DFT results

At the HSE06 level, monoclinic Fe7Ti3O15 in Cc shows a calculated energy band gap of 1.19 eV.
According to r2SCAN+U, MgMnO(PO4) in Cc has a crystal density of 3.62 g/cm³ and an E_hull (compound itself excluded from the hull) of 46 meV atom⁻¹.
At the r2SCAN level, the (132) facet of monoclinic Cu6Sn5 in C2/c shows an electron work function of 4.45 eV.
At the rev-vdW-DF2 level, Ge2As2Te5 in P-3m1 shows an atomic volume of 27.5 A^3/atom.